compound  symmetry  case  method  remark  surface energy per unit area [J m⁻²]
Ti2TaSn  Cmcm  (001) surface  r2SCAN  -  1.94
monoclinic Y5KS8 (20-1)  No. 12  -  r2SCAN  may be polar  0.53
CuCd2GaTe4  I-4  (103) surface  r2SCAN  -  0.40
cubic AuRuSc2 (311)  No. 225  -  r2SCAN  -  1.69
chalcopyrite GaCuTe2 (102)  No. 122  -  r²SCAN+rVV10  -  0.54
GdFeAl4  Pmma  (101) surface  r2SCAN  -  1.56
hexagonal GaFeMn (0001)  No. 194  -  r2SCAN  perhaps lowered by a distortion  1.63
hexagonal MoZnN2 (10-12)  No. 186  -  r2SCAN  -  2.20